Computed values

According to r2SCAN, Sn2FeNaO6 (#15) (remark: not the ground state) has a CBM effective mass of 2.18 m₀.

According to LDA, alpha-MgSO4 (-2.25% uniaxial deformation along [010]) has a CBM effective mass of 0.50 m₀.